Computed values

r2SCAN with HSE06 band edges predicts that a H_i center in W2BaTeO9 (P2_1, no. 4) (at the allowed chemical potentials that minimize its formation energy) has a formation energy in the +1 charge state with the Fermi level at the valence band maximum of -1.90 eV, a formation energy in the 0 charge state with the Fermi level at the valence band maximum of 1.50 eV and a formation energy in the -1 charge state with the Fermi level at the valence band maximum of 5.22 eV. r2SCAN predicts that the (02-21) surface of AgCu3O2 (R-3m) (ending in O over AgCu3) has a directionally averaged tensile surface stress of 1.9 N/m.